compound, symmetry, case, functional, DOS within ~0.4 eV of EF [states/eV per atom]
trigonal Pb₃C₂Ge, P3m1, "substitutional boron impurity at the carbon site (BC) (site 2 of 2), 12.5% B", r²SCAN, 0.174
tetragonal ordered Zr₀.₇₅Ti₀.₂₅N, P4/mmm, "substitutional phosphorus impurity at the nitrogen site (PN) (next to 1 Ti and 5 Zr), 1 in 16", r²SCAN, 0.387